Computed values

According to r2SCAN on HSE06 geometries, the point defect Ru(Ge) in rutile GeO2 (charge +1, spin 3/2, about D2h symmetry, nucleus: O with 3 Ge at 1.88 to 1.91 Å, 3.92 Å from the atom with the most spin, mean of 8 alike) has a quadrupolar coupling constant χ of oxygen-17 of 7.81 MHz and a net spin within the atom's Voronoi cell of 0.005 electrons.

According to DD-PBE0 on HSE06 geometries, B on Si's site next to Si on Hf's site in HfSiO4 in I41/amd (charge 0, spin 1/2, about C1 symmetry, nucleus: O with 1 Si at 1.68 Å and 1 Hf at 2.49 Å, with the most spin) (remark: a lower, rearranged state exists; the sign means little, as η is near 1) has a quadrupolar coupling constant χ of oxygen-17 of 11.4 MHz.

According to DD-PBE0 on HSE06 geometries, the (N(O) + N(O)) complex in polar orthorhombic HfO2 in Pca2_1, orthorhombic (charge +3, spin 1/2, on the O site with 3 Hf at a mean 2.10 Å and the O site with 4 Hf at a mean 2.18 Å, about C1 symmetry, nucleus: O with 4 Hf at 2.14 to 2.28 Å, 4.39 Å from the atom with the most spin) (remark: the electron may be partly the host's own; the sign means little, as η is near 1) has a quadrupolar coupling constant χ of oxygen-17 of -0.63 MHz.

According to r2SCAN on HSE06 geometries, the point defect Mn(Zn) in B4 ZnO (charge 0, spin 5/2, about C3v symmetry, nucleus: O with 3 Zn at 1.96 to 1.97 Å and 1 Mn at 2.04 Å, 2.04 Å from the atom with the most spin) has a quadrupolar coupling constant χ of oxygen-17 of 1.41 MHz and a net spin within the atom's Voronoi cell of 0.083 electrons.

At the r2SCAN on HSE06 geometries level, the (Zn(Al) + Vac(Al)) complex in α-Al2O3 in R-3c, rhombohedral (charge -2, spin 1, about C1 symmetry, nucleus: O with 2 Al at 1.85 to 1.90 Å and 1 Zn at 2.12 Å, 3.25 Å from the atom with the most spin) shows a quadrupolar coupling constant χ of oxygen-17 of -12.1 MHz and a net spin within the atom's Voronoi cell of 0.688 electrons.

According to DD-PBE0 on HSE06 geometries, the (F(O) + La(Zr)) complex in zircon (ZrSiO4) (charge -1, spin 1/2, about Cs symmetry, nucleus: O with 1 Si at 1.60 Å and 2 Zr at 2.14 to 2.21 Å, 2.14 Å from the atom with the most spin) (remark: this charge is never the stable one; the sign means little, as η is near 1) has a quadrupolar coupling constant χ of oxygen-17 of -2.77 MHz.

According to r2SCAN on HSE06 geometries, the (Ge(Y) + H(i)) complex in C-type Y2O3 (charge -1, spin 1/2, on the Y site with 6 O at a mean 2.28 Å, about C1 symmetry, nucleus: O with 3 Y at 2.17 to 2.24 Å, 3.18 Å from the atom with the most spin) (remark: this charge is never the stable one) has a quadrupolar coupling constant χ of oxygen-17 of 0.85 MHz and a net spin within the atom's Voronoi cell of 0.021 electrons.

At the r2SCAN on HSE06 geometries level, the (Na(Sr) + Sc(Ti)) complex in tetragonal SrTiO3 (charge -1, spin 1/2, about C1 symmetry, nucleus: O with 2 Ti at 1.92 to 2.01 Å and 2 Sr at 2.65 to 2.71 Å, 2.7 Å from the atom with the most spin) (remark: this charge is never the stable one; some of the distortion may be the host's own) shows a quadrupolar coupling constant χ of oxygen-17 of -1.36 MHz and a net spin within the atom's Voronoi cell of 0.049 electrons.